At the r2SCAN+U level, vanadium(III) metaphosphate (space group Cc) shows an electron effective mass m_n* (density of states) of 11 m_0, a conduction band effective density of states N_c at room temperature of 8.7e+20 cm^-3, an energy separation to the next conduction band of the same spin of 0.00 eV, a spin splitting between the conduction band edges of 1.24 eV, an effective mass of holes of 12 m_0 and a hole DOS effective mass of 11 m_0.
At the r2SCAN level, Ta4Mo (space group I4/mmm) shows a 5d-projected local density of states at the Fermi level per eV per tantalum atom of 0.91 and a 4d-projected local density of states at the Fermi level per eV per molybdenum atom of 0.98.
At the r2SCAN+U level, MgUF6 (space group Fm-3m) shows a d_NN(Mg–F) of 1.98 Å and a d_NN(U–F) of 2.19 Å.
According to r2SCAN, Rh2Pt8Zn (space group C2/m) has a volume per atom of 14.8 A^3/atom.
According to r2SCAN, MgZr4O9 (space group C2/m) has a ratio of bulk modulus to shear modulus of 2.27, a longitudinal speed of sound of 7.11 km s⁻¹, a S-wave velocity V_S of 3.74 km s⁻¹, a Debye velocity of 4.19 km s⁻¹, a θ_Debye of 548 K and a κ_L,min of 1.6 W/mK.
At the r2SCAN level, La2CePt3Sn3 (space group Amm2) shows a μ_Ce of 0.96 μB.
At the r2SCAN level, MgZrAs2 (space group R-3m) shows a product of resistivity and electron mean free path along the least favourable axis of 50.5 ×10⁻¹⁶ Ω m².
According to r2SCAN+rVV10, Rb3NaTh2S6 (space group C2/m) has an electron effective mass m_n* (density of states) of 1.9 m_0, a conduction band effective density of states N_c at room temperature of 6.7e+19 cm^-3, an energy of the next conduction band above the lowest one of 0.18 eV, an effective mass of holes of 3.4 m_0, a hole DOS effective mass of 10 m_0 and a hole effective density of states (Nv) at room temperature of 8.4e+20 cm^-3.
At the HSE06 level, Cs2ReO3Cl3 (space group Pnma) shows a calculated band gap of 3.59 eV.
According to r2SCAN, Ba2Pd6AuP (space group C2/m) has a ⟨V_Bader⟩(Ba) of 26.3 Å3, a ⟨V_Bader⟩(Pd) of 20.7 Å3, a ⟨V_Bader⟩(Au) of 25.2 Å3 and a ⟨V_Bader⟩(P) of 14.7 Å3.
At the r2SCAN level, MgZn2-type UNi2 shows an imaginary dielectric function ε_2 (interband only) at 0.5 eV of 92, an imaginary dielectric function ε_2 (interband only) at 0.75 eV of 81, an imaginary dielectric function ε_2 (interband only) at 1 eV of 69, an imaginary dielectric function ε_2 (interband only) at 1.25 eV of 56, an imaginary dielectric function ε_2 (interband only) at 1.5 eV of 45 and an imaginary dielectric function ε_2 (interband only) at 2 eV of 34.
According to r2SCAN+rVV10, Tl2Sc2NpS6 (space group C2/m) has a maximum local spin magnetic moment μ_spin within a sphere of 2.92 μB.
At the r2SCAN+U+rVV10 shifted to the HSE06 gap level, MnGa2Br4Cl4 (space group C2/m) shows a threshold energy for direct absorption of 1 per micrometer of 4.69 eV, a calculated offset of the absorption onset above the band gap of 0.22 eV, a threshold energy for direct absorption of 10 per micrometer of 5.33 eV, a coefficient of direct absorption for 589 nm light of 0.00 per μm and an ideal PCE at 0.5 μm absorber thickness (direct transitions only) of 0.0 %.
At the r2SCAN level, V4Mn5Al (space group P4/mmm) shows a crystallographic density D_x of 6.18 g/cm³.
At the r2SCAN level, TiTaAlC (space group P63mc) shows a L* of 71, a CIELAB a* of 4, a CIELAB b* of -1 and a C* of 4.
According to r2SCAN, Ti5Fe4In (space group P4/mmm) has a N(E_F) of 0.71 per eV per atom.
At the r2SCAN level, K4TlY3O8 (space group R-3m) shows a mean Bader charge on potassium atoms of 0.81 e, a mean Bader charge on thallium atoms of 1.45 e, a mean Bader charge on yttrium atoms of 2.18 e and a mean Bader charge on oxygen atoms of -1.40 e.
According to r2SCAN, Tl3NbO4 (space group Imm2) has a ⟨V_Bader⟩(Tl) of 31.0 Å3, a ⟨V_Bader⟩(Nb) of 11.8 Å3 and a ⟨V_Bader⟩(O) of 16.6 Å3.
According to r2SCAN+rVV10, C26H34Cl2N6O4 (space group P-1) has a m_e* (6° from [100]) of 24 m_0 and a conduction-band effective mass at 13° to the b direction of 38 m_0.
According to r2SCAN, TaRh2Zn (space group I4/mmm) has an unscreened Drude plasma frequency ħω_p of 4.98 eV, a lowest bare plasma energy over all polarisations of 2.52 eV, a lowest plasmon frequency of 11.25 eV, a solar absorptance α_s (opaque) of 44 %, a light transmittance τ_v of a 10 nm layer of 18 % and a spectral width of the indefinite-permittivity range of 0.53 eV.
According to r2SCAN+rVV10, CsScUSe5 (space group Cmcm) has a shortest Se–Se bond length of 2.37 Å, a d_NN(Sc–Se) of 2.70 Å, a d_NN(U–Se) of 2.90 Å and a d_NN(Cs–Se) of 3.59 Å.
According to r2SCAN, LiReF6 (space group R-3) has a d_NN(Re–F) of 1.89 Å and a d_NN(Li–F) of 2.01 Å.
According to r2SCAN, Dy4NiGa12 (space group Im-3m) has a ⟨V_Bader⟩(Dy) of 16.5 Å3, a ⟨V_Bader⟩(Ni) of 15.1 Å3 and a ⟨V_Bader⟩(Ga) of 18.8 Å3.
At the r2SCAN+rVV10 level, Cs2CuPuBr6 (space group C2/m) shows a magnetic moment per atom of 0.50 μB/atom.